First-principles data

[transition-state theory on optB88-vdW//r²SCAN+rVV10] α-cristobalite SiO2(101) at a coverage of 4.9 Cl nm⁻², reaction Cl* + aniline → NHPh* + HCl, supercell area 1.63 nm², p_gas = 10 Pa (remark: not checked against measurements): Ea,des of the gaseous product at 250 °C (Arrhenius) = 0.27 eV, 250 °C desorption rate constant of the gaseous product, as log10(k/s⁻¹) = 12.4
[LAK on r²SCAN geometries] amorphous form of InGaZnO4, hydroxyl's H at interstitial H (charge +1) (remark: such values missed their lab check, which had only other elements; a learned potential made the glass; some sites aren't minima in HSE06; some sites include a lasting rearrangement of the glass): absolute ²H quadrupole coupling constant C_Q, averaged over the 6 sites where the attached O is coordinated by 2 In and 1 Ga = 0.253 MHz, absolute ²H quadrupole coupling constant C_Q, averaged over the 4 sites where the attached O is coordinated by 2 In and 1 Zn = 0.210 MHz, size of the quadrupole coupling C_Q of ²H (mean over the 3 sites where its O is bonded to 3 In) = 0.262 MHz, absolute ²H quadrupole coupling constant C_Q, averaged over the 8 sites where the attached O is coordinated by 1 In and 1 Ga = 0.190 MHz, size of the quadrupole coupling C_Q of ²H (mean over the 8 sites where its O is bonded to 1 In, 1 Ga and 1 Zn) = 0.249 MHz, absolute ²H quadrupole coupling constant C_Q, averaged over the 4 sites where the attached O is coordinated by 1 In and 1 Zn = 0.257 MHz
[r²SCAN+rVV10//rev-vdW-DF2] MoOBr4 bound to the silicon-terminated (10-11) face of hexagonal-phase MoSi2 (remark: the same calculation in rev-vdW-DF2 missed its lab check on binding energies; the surface itself rearranges): harmonic Gibbs free energy of adsorption at 10 Pa and 200 °C = -2.58 eV, harmonic Gibbs free energy of adsorption at 10 Pa and 300 °C = -2.28 eV, harmonic Gibbs free energy of adsorption at 10 Pa and 400 °C = -1.99 eV
[r2SCAN meta-GGA] Cu in #225, W diffusing by the vacancy mechanism, substituting for Cu, as a complex with a vacant Cu site: net atomic charge of W from Bader analysis, lowest-energy state = 0.61 e, magnetic moment of W in the lowest-energy state = 0.0 μ_B, relaxation volume in the lowest-energy state = 2.0 Å³, nearest tungsten-copper separation in the lowest-energy state = 2.56 Å
[PBEsol ΔSCF on r²SCAN+rVV10 geometries] monoclinic ZrO2(-111) hydroxylated to 4.5 bridged OH groups/nm², surface Zr atom (bonded to 6 O; 1.8 Å below the adsorbate-free surface's top heavy atom) beside reacted HfCp(NMe2)3 (turned into C11H24HfN3 (with H from the slab, on O)), adsorbed at a surface density of 0.75 × 10¹⁴ per cm² (remark: its lab check passed, but had no case like this; its calibration, in a metal, may not carry over; other products may be lower; less sure, as electrons probably drifted into a level that the hole pulls down; less sure for a transition metal in a compound): Zr 3d5/2 BE (vs. E_vac of the adsorbate-free surface, one-point calibration to experiment) = 185.81 eV
[r²SCAN+rVV10] t-HfO2 (110) slab in vacuum (P42/nmc, 8 cation layers), each surface loses 2 O per 26 Å² cell and gains 2 F per O lost, hkl referred to a 3.6 × 3.6 × 5.2 Å cell (remark: not checked against measurements; it may have no barrier to the lower form; only metastable): distance between cation planes 1 and 2, counting from the side with the higher vacuum potential = 2.690 Å, distance between cation planes 2 and 3, counting from the side with the higher vacuum potential = 2.361 Å, distance between cation planes 3 and 4, counting from the side with the higher vacuum potential = 2.680 Å, distance between cation planes 4 and 5, counting from the side with the higher vacuum potential = 2.459 Å, distance between cation planes 5 and 6, counting from the side with the higher vacuum potential = 2.533 Å, distance between cation planes 6 and 7, counting from the side with the higher vacuum potential = 2.474 Å
[r²SCAN+rVV10] As-doped wurtzite AlN (8.33% anion substitution), unstrained single-domain Al48N44As4 supercell (remark: this method missed its lab check): piezo coefficient d33 = 4.7 pm/V, piezo coefficient d31 = -1.8 pm/V, piezo coefficient d15 = -2.6 pm/V, film piezoelectric modulus d33,f under substrate clamping, along c = 3.79 pm/V
[B3LYP-D4/C-PCM with no outer waters] aqueous H2SO3, singlet, protonated at O ×2; ligand, in any protonation state: sulfite: length of the O–H bond to the most positive H atom = 0.982 Å, zero point energy EZP = 83.1 kJ mol⁻¹
[optB88-vdW//r²SCAN+rVV10] Cu2O(100) with 5.6 bridging OH per nm² (a model of copper's native oxide), inhibitor layer of butanal (bound by butanal → C4H8O*), 1.43 nm² cell (remark: r2SCAN+rVV10 missed its lab check on layers' densities and losses; sensitive to the site; this layer may not form): saturation density of molecules, until sites are exhausted or further molecules bind over 0.5 eV more weakly than the first = 5.6 molecules per nm²
[DD-RSH-CAM] MgO in Fm-3m, interstitial Mn (remark: a lower state may be missing; this method missed its lab check on levels): zero-phonon energy for hole capture at a centre of charge +1 = 5.57 eV, Franck-Condon shift dFC for capture of a hole by a center of charge +1 = 1.28 eV, avg. phonon energy (h⁺ capture at q = +1) = 71 meV, S (Huang–Rhys, lower bound) for h⁺ capture at q = +1 = 17.9, classical activation energy for non-radiative capture of a hole by the defect with charge +1 = 3.60 eV, emission peak energy for radiative hole capture in charge state +1 = 4.29 eV
[transition-state theory on HSE06-D3(BJ)//r²SCAN+rVV10] GaN(0001) with H background coverage around the reaction site, reaction OH* + H* → H2O(g) (recombinative desorption) at two neighbouring top atoms (Ga-OH and Ga-H), 0.75 ML H coverage, 1.05 nm² surface cell (remark: r2SCAN+rVV10 missed its lab check on barriers; the products lie above the transition state): log10(k/s⁻¹) at 700 °C = 4.0, log10(k/s⁻¹) at 900 °C = 5.5, log10(k/s⁻¹) at 1100 °C = 6.6
[HSE06 on r²SCAN geometries] amorphous In-Ga-Zn oxide (In:Ga:Zn = 2:2:1), O atom (bonded to 3 In and 1 Ga; 3.73 Å from the defect) at interstitial H (charge -1; as a hydroxyl; nearest metals Zn at 2.4 Å, Zn at 2.5 Å, In at 2.8 Å, In at 2.9 Å and In at 2.9 Å) (remark: such values missed their lab check; a learned potential made the glass; metals trap two of the electrons, and in HSE06 such forms are almost never as stable as charge +1; includes a lasting rearrangement of the glass): C_Q (e²qQ/h) of ¹⁷O = 1.17 MHz
[transition-state theory on optB88-vdW//r²SCAN+rVV10 (no better than guessing on published processes)] TiN(111), with a full layer of O in the places of the next N, and H on one O in three versus methylated amorphous SiO2 (a model of SiOCH), with 2.8 Si-CH3 and 1.4 OH per nm², initial uptake of tricarbonyl(trimethylenemethane)ruthenium after the inhibitor bis(dimethylamino)dimethylsilane (100 Pa; a full layer wherever it stays), precursor supplied at 10 Pa (remark: r2SCAN+rVV10 missed its lab check on sticking probabilities; first steps on ideal surfaces, not a film's selectivity; one patch of a glass that a learned potential made; the limits are for a further step that takes 1 s or no time; the slab may have a lower form; this approach missed its lab check on selectivity; uptake on SiOCH may be too high; uptake on oxidised TiN is rough): lower bound on log₁₀(r_TiN,ox/r_SiOCH) for oxidized TiN at 150 °C = 4.6, lower bound on log₁₀(r_TiN,ox/r_SiOCH) for oxidized TiN at 250 °C = 3.6, lower bound on log₁₀(r_TiN,ox/r_SiOCH) for oxidized TiN at 350 °C = 1.3, upper end of the estimated range of log10 of the oxidized TiN to SiOCH uptake rate ratio at 150 °C = 6.9, upper end of the estimated range of log10 of the oxidized TiN to SiOCH uptake rate ratio at 250 °C = 5.4, upper end of the estimated range of log10 of the oxidized TiN to SiOCH uptake rate ratio at 350 °C = 4.7
[r²SCAN+rVV10] Si(001)-(2×1) surface covered with adsorbed hydrogen, band of the twist of SiH2 bonded to two Si (one mode per cell) at the reacting site before the step H* + H* → H2(g) (with both atoms from the first of two neighbouring top atoms that aren't dimerised (SiH-H and GeH-H); each site atom also has an outer H), in-plane cell area of 2.4 nm² (remark: not checked against measurements; this method's intensities are noisy on Si and Ge, and weak ones by twofold or more): IIR per cell (E ⊥ surface) = 0.4 km/mol
[r²SCAN-D4/SMD//B3LYP-D4 with 12 explicit outer waters] the aqueous equilibrium [ZrF(OH)(H2O)6]²⁺ + HF ⇌ [ZrF2(H2O)6]²⁺ + H2O (remark: not checked against measurements, and ωB97M-V/SMD's mean absolute error on binding constants is 1.8 log units): logarithmic equilibrium constant log K at 25 °C = 6.8
[LAK on r²SCAN geometries] amorphous indium zinc oxide with an atomic In:Zn ratio of 1:1, Zn atom (bonded to 4 O at 1.93 to 2.15 Å), quenched, defect-free, sample ID 4 (remark: such values missed their lab check; a learned potential made the glass): ⁶⁷Zn quadrupolar coupling constant C_Q = 14.8 MHz